Simulation summary

ordered MgSi0.5Ge0.5As2 in I-4 was studied in GGA-PBEsol (remark: doubtful), where its ε(0) equals 13.5.